First-principles data

r2SCAN+rVV10 gives BaCu2ZrS4 (P2221) a formation energy from the elements of -1.3 eV/atom.
DFT (r2SCAN) predicts that Sr5CdP2F (I4/mcm) (face: (0 0 1)) has an area fraction of {001} facets in the Wulff shape of 2 %.
DFT (r2SCAN) gives AlSi2C2N (Cmc21) a shear modulus μ of 173 GPa and a Young's modulus E of 411 GPa.
DFT (r2SCAN) gives Mo3NTe3 (R-3) an average volume per atom of 27 Å³ per atom.
hybrid DFT (HSE06) predicts that KBaLuH6 (P-6m2) has a calculated energy gap of 3.9 eV.
hybrid DFT (HSE06) gives Mg2C3 (C2/m) a calculated energy gap of 2.3 eV.
DFT (r2SCAN) gives SrLa2IrO6 (P21/c) an average volume per atom of 15 Å³ per atom.
DFT (r2SCAN) gives LaPd3Si2 (P6/mmm) a formation energy from the elements of -0.8 eV/atom.